Calculated properties

- InGaZnO$_{4}$ with an amorphous structure, O atom (bonded to 2 In and 1 Ga; 3.75 Å from the defect) at interstitial H (charge -1; as H on metal; nearest metals Zn at 1.6 Å, Zn at 1.7 Å, Zn at 3.0 Å, Ga at 3.1 Å and Zn at 3.2 Å): r2SCAN (remark: not checked against measurements; a learned potential made the glass; usually not the lowest form at this charge; without the cell's charged background, about 0.2 eV higher per unit of positive charge; with the core hole its sign may differ) initial-state ΔBE(O 1s) vs. the O mean in the defect-free film -0.55 eV, initial-state oxygen 1s core-electron binding energy minus that of the same atom without the defect 0.03 eV